DFT results

low-density amorphous InGaZnO4 (5.24 g/cm³), In atom (bonded to 6 O; 3.40 Å from the defect) at an O vacancy holding two H (charge 0; as two H on metals; the missing O was bonded to 1 In, 1 Ga and 1 Zn; nearest metals Ga at 1.7 Å, Zn at 1.8 Å, In at 2.7 Å, Zn at 2.8 Å and In at 3.5 Å); DFT (r2SCAN) (remark: not checked against measurements; a learned potential made the glass; with the core hole its sign may differ); initial-state In 1s core-level shift (CLS) from the mean In binding energy in the defect-free film: -0.26 eV; ΔE_B(In 1s, initial state) with respect to the same site in the defect-free cell: -0.04 eV
a-In-Ga-O (cation ratio In:Ga = 1:1), In atom (neighbours O at 2.13, 2.13, 2.24, 2.30 and 2.37 Å; H at 1.88 Å; nearest metal In at 3.15 Å; 1.88 Å from the defect) at an O vacancy holding one H (charge +1; as H on metal; the missing O was bonded to 2 In and 1 Ga; nearest metals In at 1.8 Å, In at 2.0 Å, Ga at 2.8 Å, In at 3.6 Å and Ga at 3.7 Å); DFT (r2SCAN) (remark: not checked against measurements; a learned potential made the glass; includes a lasting rearrangement of the glass; without the cell's charged background, about 0.2 eV higher per unit of positive charge; with the core hole its sign may differ); initial-state In 1s core-level shift (CLS) from the mean In binding energy in the defect-free film: 0.03 eV; ΔE_B(In 1s, initial state) with respect to the same site in the defect-free cell: 0.53 eV
non-crystalline In–Ga–Zn oxide with [In]:[Ga]:[Zn] = 2:1:3, In atom (bonded to 5 O and 1 H; to 6 O without the defect; 2.04 Å from the defect) at an O vacancy holding two H (charge 0; as two H on metals; the missing O was bonded to 1 In, 1 Ga and 2 Zn; nearest metals Ga at 1.9 Å, Zn at 2.1 Å, Zn at 2.1 Å, In at 2.4 Å and Zn at 3.3 Å); DFT (r2SCAN) (remark: not checked against measurements; a learned potential made the glass; with the core hole its sign may differ); initial-state In 1s core-level shift (CLS) from the mean In binding energy in the defect-free film: 0.50 eV; ΔE_B(In 1s, initial state) with respect to the same site in the defect-free cell: 0.23 eV
non-crystalline In–Ga–Zn oxide with [In]:[Ga]:[Zn] = 4:1:1, In atom (bonded to 5 O; 2.59 Å from the defect) at interstitial H (charge +1; as a hydroxyl; nearest metals In at 2.6 Å, In at 2.6 Å, In at 2.7 Å, In at 3.2 Å and In at 3.5 Å); DFT (r2SCAN) (remark: not checked against measurements; a learned potential made the glass; the structure isn't a minimum in HSE06; without the cell's charged background, about 0.2 eV higher per unit of positive charge; with the core hole its sign may differ); initial-state In 1s core-level shift (CLS) from the mean In binding energy in the defect-free film: 0.14 eV; ΔE_B(In 1s, initial state) with respect to the same site in the defect-free cell: 0.08 eV
non-crystalline In–Ga–Zn oxide with [In]:[Ga]:[Zn] = 3:1:2, In atom (bonded to 5 O; to 6 O without the defect; 2.45 Å from the defect) at an O vacancy (charge +2; the missing O was bonded to 3 In and 1 Ga; nearest metals Ga at 2.2 Å, In at 2.3 Å, In at 2.4 Å, In at 2.5 Å and Zn at 3.2 Å); DFT (r2SCAN) (remark: not checked against measurements; a learned potential made the glass; without the cell's charged background, about 0.2 eV higher per unit of positive charge; with the core hole its sign may differ); initial-state In 1s core-level shift (CLS) from the mean In binding energy in the defect-free film: -0.01 eV; ΔE_B(In 1s, initial state) with respect to the same site in the defect-free cell: 0.42 eV
amorphous-phase In2O3, In atom (bonded to 6 O; 2.83 Å from the defect) at interstitial H (charge +1; as a hydroxyl; nearest metals In at 2.7 Å, In at 2.7 Å, In at 2.8 Å, In at 3.1 Å and In at 3.3 Å); DFT (r2SCAN) (remark: not checked against measurements; a learned potential made the glass; includes a lasting rearrangement of the glass; without the cell's charged background, about 0.2 eV higher per unit of positive charge; with the core hole its sign may differ); initial-state In 1s core-level shift (CLS) from the mean In binding energy in the defect-free film: 0.15 eV; ΔE_B(In 1s, initial state) with respect to the same site in the defect-free cell: -0.01 eV
amorphous In-Ga-Zn oxide (In:Ga:Zn = 2:1:1), In atom (neighbours O at 2.04, 2.09, 2.14 and 2.17 Å; nearest metal Zn at 3.25 Å; 2.22 Å from the defect) at an O vacancy (charge +2; the missing O was bonded to 2 In and 1 Ga; nearest metals In at 2.2 Å, Ga at 2.7 Å, Zn at 2.7 Å, In at 2.7 Å and Zn at 3.0 Å); DFT (r2SCAN) (remark: not checked against measurements; a learned potential made the glass; without the cell's charged background, about 0.2 eV higher per unit of positive charge; with the core hole its sign may differ); initial-state In 1s core-level shift (CLS) from the mean In binding energy in the defect-free film: 0.93 eV; ΔE_B(In 1s, initial state) with respect to the same site in the defect-free cell: 0.65 eV
non-crystalline In–Ga–Zn oxide with [In]:[Ga]:[Zn] = 10:1:1, In atom (bonded to 6 O; to 5 O without the defect; 2.84 Å from the defect) at interstitial H (charge -1; as a hydroxyl; nearest metals In at 2.5 Å, In at 2.8 Å, In at 2.8 Å, Ga at 2.8 Å and Zn at 2.9 Å); DFT (r2SCAN) (remark: not checked against measurements; a learned potential made the glass; it may ionize in a larger cell; metals trap two of the electrons, and in HSE06 such forms are almost never as stable as charge +1; includes a lasting rearrangement of the glass; without the cell's charged background, about 0.2 eV higher per unit of positive charge; with the core hole its sign may differ); initial-state In 1s core-level shift (CLS) from the mean In binding energy in the defect-free film: -0.84 eV; ΔE_B(In 1s, initial state) with respect to the same site in the defect-free cell: -0.73 eV
amorphous In-Ga-Zn oxide (In:Ga:Zn = 4:2:3), In atom (bonded to 5 O and 1 H; to 5 O without the defect; 2.26 Å from the defect) at an O vacancy holding two H (charge 0; as two H on metals; the missing O was bonded to 4 In; nearest metals In at 2.1 Å, In at 2.2 Å, In at 2.6 Å, In at 2.6 Å and In at 3.3 Å); DFT (r2SCAN) (remark: not checked against measurements; a learned potential made the glass; with the core hole its sign may differ); initial-state In 1s core-level shift (CLS) from the mean In binding energy in the defect-free film: -0.21 eV; ΔE_B(In 1s, initial state) with respect to the same site in the defect-free cell: -0.12 eV
non-crystalline In–Ga–Zn oxide with [In]:[Ga]:[Zn] = 5:1:3, In atom (bonded to 5 O; to 6 O without the defect; 2.44 Å from the defect) at an O vacancy (charge +2; the missing O was bonded to 4 In; nearest metals In at 2.2 Å, In at 2.4 Å, In at 2.4 Å, In at 2.4 Å and Zn at 3.6 Å); DFT (r2SCAN) (remark: not checked against measurements; a learned potential made the glass; without the cell's charged background, about 0.2 eV higher per unit of positive charge; with the core hole its sign may differ); initial-state In 1s core-level shift (CLS) from the mean In binding energy in the defect-free film: 0.15 eV; ΔE_B(In 1s, initial state) with respect to the same site in the defect-free cell: 0.22 eV
non-crystalline In–Ga–Zn oxide with [In]:[Ga]:[Zn] = 3:1:1, In atom (bonded to 6 O; 3.46 Å from the defect) at an O vacancy holding one H (charge -1; as H on metal; the missing O was bonded to 3 In and 1 Ga; nearest metals Ga at 1.7 Å, In at 2.4 Å, In at 2.6 Å, In at 2.9 Å and In at 3.4 Å); DFT (r2SCAN) (remark: not checked against measurements; a learned potential made the glass; it may ionize in a larger cell; metals trap two of the electrons, and in HSE06 such forms are almost never as stable as charge +1; includes a lasting rearrangement of the glass; without the cell's charged background, about 0.2 eV higher per unit of positive charge; with the core hole its sign may differ); initial-state In 1s core-level shift (CLS) from the mean In binding energy in the defect-free film: -0.10 eV; ΔE_B(In 1s, initial state) with respect to the same site in the defect-free cell: -0.33 eV
a-In-Zn-O (cation ratio In:Zn = 1:1), In atom (bonded to 6 O; 3.80 Å from the defect) at an O vacancy (charge +2; the missing O was bonded to 3 In and 1 Zn; nearest metals Zn at 2.1 Å, In at 2.2 Å, In at 2.5 Å, In at 2.7 Å and Zn at 3.4 Å); DFT (r2SCAN) (remark: not checked against measurements; a learned potential made the glass; without the cell's charged background, about 0.2 eV higher per unit of positive charge; with the core hole its sign may differ); initial-state In 1s core-level shift (CLS) from the mean In binding energy in the defect-free film: -0.32 eV; ΔE_B(In 1s, initial state) with respect to the same site in the defect-free cell: -0.05 eV
amorphous In-Ga oxide (In:Ga = 3:1), In atom (bonded to 5 O and 1 H; to 5 O without the defect; 2.18 Å from the defect) at interstitial H (charge -1; as H on metal; nearest metals In at 1.8 Å, In at 2.2 Å, In at 2.5 Å, In at 3.0 Å and In at 3.1 Å); DFT (r2SCAN) (remark: not checked against measurements; a learned potential made the glass; usually not the lowest form at this charge; without the cell's charged background, about 0.2 eV higher per unit of positive charge; with the core hole its sign may differ); initial-state In 1s core-level shift (CLS) from the mean In binding energy in the defect-free film: -0.35 eV; ΔE_B(In 1s, initial state) with respect to the same site in the defect-free cell: -0.04 eV